| Crystal | Space group | Case | Method | Remark | Result |
|---|---|---|---|---|---|
| wurtzite AlN | P63mc | Li on Al's site next to Ti on Al's site, charge +1, spin 1, about C1 symmetry, nucleus: Al with 4 N at 1.86 to 1.89 Å, 1.89 Å from the atom with the most spin | r2SCAN on HSE06 geometries | the ground state is unsure; the sign means little, as η is near 1 | quadrupole coupling eQVzz/h of ²⁷Al -3.62 MHz |
| α-aluminum(III) oxide | - | Ta substitutional on Al (Ta_Al), charge +1, spin 1/2, about C1 symmetry, nucleus: Al with 6 O at 1.84 to 1.98 Å, 3.29 Å from the atom with the most spin | DD-PBE0 on HSE06 geometries | - | quadrupole coupling eQVzz/h of ²⁷Al 2.42 MHz; net spin on the atom (in its Voronoi cell) 0.005 electrons |